F/a-SiO2 at 4.1 F atoms nm⁻², B atom (in BCl2; bonded to 2 Cl, and to O of the surface) of reacted BCl3 (split into BCl2 (on O) and Cl (on Si)), 0.69 nm⁻² coverage
functional: HSE06 ΔSCF on r²SCAN+rVV10 geometries
remark: its lab check passed, but had no case like this; one small patch, and a learned potential made the glass; the surface is metastable, as it has a lower form; other products may be lower
core-level B 1s binding energy (from the vacuum level of the adsorbate-free surface, calibrated to one measured line): 199.63 eV

pristine CoSi2(111) terminated by a complete Si–Co–Si triple layer, B atom (in BCl2; bonded to 2 Cl, and to Co of the surface) of reacted BCl3 (split into BCl2 (on Co and Si) and Cl (on Co and Si)), 0.91 nm⁻² coverage
functional: RPBE ΔSCF on r²SCAN+rVV10 geometries
remark: its lab check passed, but had no case like this; other products may be lower
core-level B 1s binding energy (from the Fermi level, calibrated to one measured line): 190.84 eV